First-principles data

| crystal | symmetry | case | method | average DOS within approximately ±0.4 eV of the Fermi level [states/eV per atom] |
|---|---|---|---|---|
| tetragonal SrPd2GeP | I4mm, No. 107 | platinum on the palladium site (Pt(Pd)), 1 out of 10 | vdW-DF3-opt2 | 0.496 |